{"formula": "Bi2CaCs2Eu", "sg": "P-4m2", "xc": "r²SCAN+rVV10", "Eu spin moment magnitude (with SOC) [μ_B]": 6.92}
{"formula": "Cu6CoSnS8", "sg": "F-43m", "xc": "r2SCAN", "Co spin moment magnitude (with SOC) [μ_B]": 2.00, "total spin moment M_spin with spin–orbit coupling (SOC) [μB per formula unit]": 1.35}
{"formula": "BaNpO3", "sg": "Pm-3m", "xc": "r²SCAN+U", "Np spin moment magnitude (with SOC) [μ_B]": 2.45}
{"formula": "Li2O3Re", "sg": "R-3c", "xc": "r2SCAN", "Re spin moment magnitude (with SOC) [μ_B]": 1.24}
{"formula": "FeNaTe3V", "sg": "P21/m", "xc": "r2SCAN", "Fe spin moment magnitude (with SOC) [μ_B]": 3.17, "V spin moment magnitude (with SOC) [μ_B]": 1.97, "total spin moment M_spin with spin–orbit coupling (SOC) [μB per formula unit]": 1.58}
{"formula": "Co3NiSb12", "sg": "R-3", "xc": "r2SCAN", "Co spin moment magnitude (with SOC) [μ_B]": 0.23, "total spin moment M_spin with spin–orbit coupling (SOC) [μB per formula unit]": 0.73}
{"formula": "Y2CoIrB2N2", "sg": "P-4m2", "xc": "r2SCAN", "Co spin moment magnitude (with SOC) [μ_B]": 0.28, "total spin moment M_spin with spin–orbit coupling (SOC) [μB per formula unit]": 0.23}
{"formula": "CuMgO4Pt", "sg": "Imma", "xc": "r²SCAN+U", "Cu spin moment magnitude (with SOC) [μ_B]": 0.65}
{"formula": "C3Cr2Ge3Ta4", "sg": "C2/c", "xc": "r2SCAN", "Cr spin moment magnitude (with SOC) [μ_B]": 1.98}
{"formula": "CrCuFeTe4", "sg": "P4122", "xc": "r2SCAN", "Fe spin moment magnitude (with SOC) [μ_B]": 2.69, "Cr spin moment magnitude (with SOC) [μ_B]": 3.09, "total spin moment M_spin with spin–orbit coupling (SOC) [μB per formula unit]": 4.10}
{"formula": "GdPuBr6", "sg": "C2", "xc": "r²SCAN+rVV10", "Gd spin moment magnitude (with SOC) [μ_B]": 6.93, "Pu spin moment magnitude (with SOC) [μ_B]": 4.63, "total spin moment M_spin with spin–orbit coupling (SOC) [μB per formula unit]": 2.11}
{"formula": "NaBa3Ir2O9", "sg": "P63/mmc", "xc": "r2SCAN", "Ir spin moment magnitude (with SOC) [μ_B]": 0.89}
{"formula": "Cr2Si2Th", "sg": "I4/mmm", "xc": "r2SCAN", "Cr spin moment magnitude (with SOC) [μ_B]": 3.01}
{"formula": "MnO6ScW", "sg": "P42nm", "xc": "r²SCAN+U", "Mn spin moment magnitude (with SOC) [μ_B]": 3.37}
{"formula": "NaCeAu2P2", "sg": "P-3m1", "xc": "r2SCAN", "Ce spin moment magnitude (with SOC) [μ_B]": 0.99, "total spin moment M_spin with spin–orbit coupling (SOC) [μB per formula unit]": 1.05}
{"formula": "Li3PaTe6V2", "sg": "C2/m", "xc": "r²SCAN+rVV10", "V spin moment magnitude (with SOC) [μ_B]": 2.51}